We ran r²SCAN+rVV10//rev-vdW-DF2 on the reaction Rh(acac)3(g) + 69/2 O3(g) → Rh(s) + 15 CO2(g) + 69/2 O2(g) + 21/2 H2O(g) (acac: acetylacetonate) (remark: this method missed its lab check, putting depositions too far uphill) and found that its electronic reaction energy is -131.74 eV, its reaction free energy with each gas at 1 bar (200 °C) is -148.32 eV, its reaction free energy with each gas at 1 bar (300 °C) is -151.86 eV and its reaction free energy with each gas at 1 bar (400 °C) is -155.31 eV.